At the LAK on r2SCAN geometries level, an O atom (bonded to 1 In, 1 Ga and 1 Zn; 2.77 Å from the defect) at an O vacancy holding one H (charge +1; as H on metal; the missing O was bonded to 2 Ga and 2 Zn; nearest metals Ga at 1.8 Å, Ga at 1.9 Å, Zn at 2.6 Å, Zn at 3.3 Å and Zn at 3.6 Å) in amorphous InGaZnO4 of low density (5.24 g/cm³) (remark: such values missed their lab check; a learned potential made the glass) shows a nuclear quadrupole coupling constant C_Q of ¹⁷O of 4.31 MHz.